1. aqueous cleavage of the Si-O bond of Si(OH)3-OC2H5 (a cluster model of deposited SiO2) by HF2⁻, 3 added explicit waters, c(etchant) = 1 mol/L, along the associative path: PBE0-D3(BJ)/SMD//B3LYP-D4 (remark: this method missed its lab check; the change with temperature is unreliable) log10 of the Eyring rate per bond in s⁻¹ (80 °C, 1 mol/L of etchant) 3.5
2. rupture of the Si–N bond of Si(NH2)2(OH)-NHSiH3 (a model cluster for silicon nitride) by a water molecule with the aid of ethane-1,2-diamine in aqueous solution, 3 added explicit waters, c(etchant) = 1 mol/L, along the associative path: r2SCAN-D4/SMD//B3LYP-D4 (remark: this method missed its lab check; the change with temperature is unreliable; ωB97M-V's Si-N barriers are far below those from measured etch rates) log10 of the Eyring rate per bond in s⁻¹ (80 °C, 1 mol/L of etchant) 4.0
3. aqueous oxidation of the Si-Si bond of SiH2(OH)-Si(SiH3)2GeH3 (a cluster model of SiGe) by peracetic acid, 3 extra explicit H2O, [etchant] = 1 M, multistep oxidation pathway: r2SCAN-D4/SMD//B3LYP-D4 (remark: this method missed its lab check; the change with temperature is unreliable) log10 of the Eyring rate per bond in s⁻¹ (80 °C, 1 mol/L of etchant) 0.4
4. Si–N bond cleavage by aqueous OH⁻ in the silicon nitride cluster model Si(OH)3-NH2, 4 added explicit waters, c(etchant) = 1 mol/L, along the associative path: PBE0-D3(BJ)/SMD//B3LYP-D4 (remark: this method missed its lab check; the change with temperature is unreliable; ωB97M-V's Si-N barriers are far below those from measured etch rates) log10 of the Eyring rate per bond in s⁻¹ (80 °C, 1 mol/L of etchant) 4.7
5. the aqueous cleavage of the Si-N bond of Si(NH2)2F-N(SiH3)2 (a cluster model of silicon nitride) by water, 3 further explicit waters, in pure water, associative path: LC-ωPBE-D3(BJ)/SMD//B3LYP-D4 (remark: this method missed its lab check; the change with temperature is unreliable; probably overstates the barrier, as another protonated group would leave first; ωB97M-V's Si-N barriers are far below those from measured etch rates) log10 of the Eyring rate per bond in s⁻¹ (80 °C, in pure water) 1.8, log10 of the Eyring rate per bond in s⁻¹ (160 °C, in pure water) 1.7
6. aqueous cleavage of the Si-O bond of Si(CH3)-O at a corner of the cage Si4O6, whose other corners bear H (a cluster model of a low-k organosilicate) by H3PO4, 3 added explicit waters, c(etchant) = 1 mol/L, along the associative path: PBE0-D3(BJ)/SMD//B3LYP-D4 (remark: this method missed its lab check; the change with temperature is unreliable) log10 of the Eyring rate per bond in s⁻¹ (80 °C, 1 mol/L of etchant) 1.1, log10 of the Eyring rate per bond in s⁻¹ (160 °C, 1 mol/L of etchant) 1.2
7. Si–N bond cleavage in the silicon nitride cluster model Si(NHSiH3)2F-NHSiH3 by F⁻ with NH4⁺ in aqueous solution, associative route in 1 M pre-associated etchant with 3 extra explicit solvent waters: PBE0-D3(BJ)/SMD//B3LYP-D4 (remark: this method missed its lab check; the change with temperature is unreliable; ωB97M-V's Si-N barriers are far below those from measured etch rates) log10 of the Eyring rate per bond in s⁻¹ (80 °C, 1 mol/L of preassociated etchant) 4.1
8. Si–O bond cleavage by HF in the low-k organosilicate cluster model Si(CH3)2(OH)-OSiH3 in aqueous solution, 3 added explicit waters, c(etchant) = 1 mol/L, along the associative path: DLPNO-CCSD(T)/CBS//B3LYP-D4 plus ωB97M-V/SMD solvation (remark: this method missed its lab check; the change with temperature is unreliable) log10 of the Eyring rate per bond in s⁻¹ (80 °C, 1 mol/L of etchant) -2.4
9. H3PO4-mediated Si–O bond cleavage of Si(OH)3-OH in water, 3 added explicit waters, c(etchant) = 1 mol/L, along the associative path: LC-ωPBE-D3(BJ)/SMD//B3LYP-D4 (remark: this method missed its lab check; the change with temperature is unreliable) log10 of the Eyring rate per bond in s⁻¹ (80 °C, 1 mol/L of etchant) 2.3, log10 of the Eyring rate per bond in s⁻¹ (160 °C, 1 mol/L of etchant) 2.2
10. the aqueous oxidation of the Si-Si bond of SiH2(OH)-Si(SiH3)(GeH3)2 (a cluster model of SiGe) by H2O2, 3 further explicit waters, etchant at 1 mol/L, multistep oxidation: LC-ωPBE-D3(BJ)/SMD//B3LYP-D4 (remark: this method missed its lab check; the change with temperature is unreliable) log10 of the Eyring rate per bond in s⁻¹ (80 °C, 1 mol/L of etchant) -5.0
11. the aqueous cleavage of the Si-O bond of Si(OH)2F-OSiH3 (a cluster model of SiO2) by H2PO4⁻, 3 further explicit waters, etchant at 1 mol/L, associative path: ωB97M-V/C-PCM//B3LYP-D4 (remark: this method missed its lab check; the change with temperature is unreliable) log10 of the Eyring rate per bond in s⁻¹ (80 °C, 1 mol/L of etchant) 5.2, log10 of the Eyring rate per bond in s⁻¹ (160 °C, 1 mol/L of etchant) 4.8
12. acid hydrolysis of the Si–N bond in the silicon nitride cluster model Si(NH2)3-NHSiF3 by H3O⁺ in aqueous solution, 3 added explicit waters, c(etchant) = 1 mol/L, along the associative path: LC-ωPBE-D3(BJ)/SMD//B3LYP-D4 (remark: this method missed its lab check; the change with temperature is unreliable; probably overstates the barrier, as another protonated group would leave first; ωB97M-V's Si-N barriers are far below those from measured etch rates) log10 of the Eyring rate per bond in s⁻¹ (80 °C, 1 mol/L of etchant) -4.4, log10 of the Eyring rate per bond in s⁻¹ (160 °C, 1 mol/L of etchant) -1.4
13. the aqueous oxidation of the Si-Si bond of SiH(OH)2-SiH3 (a cluster model of silicon) by HO2⁻, 3 further explicit waters, etchant at 1 mol/L, multistep oxidation: LC-ωPBE-D3(BJ)/SMD//B3LYP-D4 (remark: this method missed its lab check; the change with temperature is unreliable) log10 of the Eyring rate per bond in s⁻¹ (80 °C, 1 mol/L of etchant) 5.3
14. aqueous cleavage of the Si-O bond of Si(CH3)3-OSi(OH)3 (a cluster model of a silylated oxide or low-k film) by water (helped by F⁻), extra explicit H2O: 3, etchant: 1 mol/L, pathway: direct, no adduct: LC-ωPBE-D3(BJ)/SMD//B3LYP-D4 (remark: this method missed its lab check; the change with temperature is unreliable) log10 of the Eyring rate per bond in s⁻¹ (80 °C, 1 mol/L of etchant) -6.3
15. attack by HF2⁻(aq) on the SiON model cluster Si(NH2)(OH)2-OSiH3 with rupture of the Si–O bond, 3 added explicit waters, c(etchant) = 1 mol/L, along the associative path: LC-ωPBE-D3(BJ)/SMD//B3LYP-D4 (remark: this method missed its lab check; the change with temperature is unreliable; probably overstates the barrier, as another protonated group would leave first) log10 of the Eyring rate per bond in s⁻¹ (80 °C, 1 mol/L of etchant) 2.8
16. aqueous cleavage of the Si-O bond of Si((CH2)3NH2)(OH)2-OSiH3 (a cluster model of a low-k film or a silane's monolayer) by HF with H3O⁺, associative route in 1 M pre-associated etchant with 3 extra explicit solvent waters: r2SCAN-D4/SMD//B3LYP-D4 (remark: this method missed its lab check; the change with temperature is unreliable) log10 of the Eyring rate per bond in s⁻¹ (80 °C, 1 mol/L of preassociated etchant) 6.2
17. In-O bond breaking by H2SO4(aq) in In2O3 modeled as an In(OH)2(H2O)-OIn(OH)2(H2O) cluster, 3 additional explicit water molecules, 1 M preassociated etchant, incoming ligand binds to the metal first: ωB97M-V/C-PCM//B3LYP-D4 (remark: this method missed its lab check; the change with temperature is unreliable; the metal has fewer neighbors than in many solids, so may react far more easily than its film; the metal may hold too few waters; ωB97M-V's barriers on metals are below measured ones; forms with a further bridge, which can be much lower, were left out) log10 of the Eyring rate per bond in s⁻¹ (80 °C, 1 mol/L of preassociated etchant) 1.6, log10 of the Eyring rate per bond in s⁻¹ (160 °C, 1 mol/L of preassociated etchant) 3.6
18. the aqueous cleavage of the Ge-H bond of Ge(GeH3)2F-H (a cluster model of germanium) by OH⁻, 3 further explicit waters, etchant at 1 mol/L, associative path: PBE0-D3(BJ)/SMD//B3LYP-D4 (remark: this method missed its lab check; the change with temperature is unreliable; rough, as its top isn't a saddle; ωB97M-V's barriers for Ge and SiGe are far above those from measured etch rates) log10 of the Eyring rate per bond in s⁻¹ (80 °C, 1 mol/L of etchant) -2.6
19. the aqueous cleavage of the Ga-O bond of Ga(OH)2(H2O)-OGa(OH)2(H2O) (a cluster model of Ga2O3) by HCl, 3 further explicit waters, etchant at 1 mol/L, its parts already together, a path on which the metal first binds the new group: ωB97M-V/C-PCM//B3LYP-D4 (remark: this method missed its lab check; the change with temperature is unreliable; the metal has fewer neighbors than in many solids, so may react far more easily than its film; the metal may hold too few waters; ωB97M-V's barriers on metals are below measured ones; forms with a further bridge, which can be much lower, were left out) log10 of the Eyring rate per bond in s⁻¹ (80 °C, 1 mol/L of preassociated etchant) 8.5
20. aqueous oxidation of the Si-Si bond of SiH(OSiH3)2-SiH3 (a cluster model of silicon's native oxide) by H2O2, 3 extra explicit H2O, [etchant] = 1 M, multistep oxidation pathway: LC-ωPBE-D3(BJ)/SMD//B3LYP-D4 (remark: this method missed its lab check; the change with temperature is unreliable) log10 of the Eyring rate per bond in s⁻¹ (80 °C, 1 mol/L of etchant) -7.9
21. Hf-O bond breaking by H3PO4(aq) in HfO2 modeled as a Hf(OH)2F-OHf(OH)3 cluster, 3 extra explicit H2O, [etchant] = 1 M, incoming ligand coordinates to the metal first: r2SCAN-D4/SMD//B3LYP-D4 (remark: this method missed its lab check; the change with temperature is unreliable; the metal has fewer neighbors than in many solids, so may react far more easily than its film; the metal may hold too few waters; ωB97M-V's barriers on metals are below measured ones; forms with a further bridge, which can be much lower, were left out) log10 of the Eyring rate per bond in s⁻¹ (80 °C, 1 mol/L of etchant) 2.4, log10 of the Eyring rate per bond in s⁻¹ (160 °C, 1 mol/L of etchant) 4.5
22. reaction Si(SiH3)F2-SiH3 + HF2⁻ (Si-Si cleavage, aqueous, Si cluster model), 3 added explicit waters, c(etchant) = 1 mol/L, along the associative path: ωB97M-V/C-PCM//B3LYP-D4 (remark: this method missed its lab check; the change with temperature is unreliable) log10 of the Eyring rate per bond in s⁻¹ (80 °C, 1 mol/L of etchant) 1.4
23. the aqueous oxidation of the Si-Si bond of Si(OH)3-SiH3 (a cluster model of silicon) by ClO⁻, 3 further explicit waters, etchant at 1 mol/L, one-step oxidation: PBE0-D3(BJ)/SMD//B3LYP-D4 (remark: this method missed its lab check; the change with temperature is unreliable) log10 of the Eyring rate per bond in s⁻¹ (80 °C, 1 mol/L of etchant) 5.3
24. aqueous-phase scission of the Si-O linkage by OH⁻ in the Si(OSiH3)(CH3)2-OSiH3 cluster representing an organosilicate low-κ dielectric, 3 added explicit waters, c(etchant) = 1 mol/L, along the associative path: PBE0-D3(BJ)/SMD//B3LYP-D4 (remark: this method missed its lab check; the change with temperature is unreliable) log10 of the Eyring rate per bond in s⁻¹ (80 °C, 1 mol/L of etchant) 0.7